Simulation summary

Li2InGaTe4 (I-4, no. 82); the Wannier-Mott model (on r2SCAN's masses and permittivity); Wannier–Mott exciton Rydberg energy Ry*: 0.052 eV; a_exc (Wannier-Mott): 21.2 Å
Al4CO4 (Cc, no. 9); the Wannier-Mott model (on r2SCAN's masses and permittivity); Wannier–Mott exciton Rydberg energy Ry*: 0.414 eV; a_exc (Wannier-Mott): 5.3 Å
Hg4CdO5 (C2, no. 5); the Wannier-Mott model (on r2SCAN's masses and permittivity); Wannier–Mott exciton Rydberg energy Ry*: 0.296 eV; a_exc (Wannier-Mott): 4.4 Å
SrB2O3F2 (P31m, no. 157); the Wannier-Mott model (on r2SCAN's masses and permittivity); Wannier–Mott exciton Rydberg energy Ry*: 0.803 eV; a_exc (Wannier-Mott): 3.4 Å
K2NaCu3P2 (R3m, no. 160); the Wannier-Mott model (on r2SCAN's masses and permittivity); Wannier–Mott exciton Rydberg energy Ry*: 0.053 eV; a_exc (Wannier-Mott): 17.4 Å
KLiTe (P6_3/mmc, no. 194); the Wannier-Mott model (on r2SCAN's masses and permittivity); Wannier–Mott exciton Rydberg energy Ry*: 0.161 eV; a_exc (Wannier-Mott): 11.2 Å
TlInThF6 (P-6, no. 174); the Wannier-Mott model (on r2SCAN's masses and permittivity); Wannier–Mott exciton Rydberg energy Ry*: 0.539 eV; a_exc (Wannier-Mott): 4.1 Å